DFT results

When a two-dimensional crystal of AlGaTeSe is calculated with vdW-DF2 (remark: doubtful: it includes the strain energy of another functional's geometry), the enthalpy of mixing from the two-dimensional end members Al$_2$TeSe and Ga$_2$TeSe of the same structure type is -21.52 meV atom⁻¹.